Calculated properties

According to HSE06 hybrid DFT, the tetragonal polymorph of Hf0.5Zr0.5O2 (P42/nmc) with 3.12% of its cation sites taken by Ga and 3.12% by Ta (σ = 0, single SQS configuration, Hf15Zr15GaTaO64) (remark: not checked against measurements) has a mean electronic dielectric constant of 4.59.